Calculated properties

compound	symmetry	functional	computed VBM–CBM gap [eV]
NaTlCu12Al16Th2O48	Fm-3	hybrid DFT (HSE06)	2.7
Na2Sr2HgPo2Te	R-3m	hybrid DFT (HSE06)	1.5
monoclinic HI2Na3	C2/c, #15	hybrid DFT (HSE06)	5.1
orthorhombic BiO6SrVZn	Pnma, #62	DFT (r2SCAN)	3.4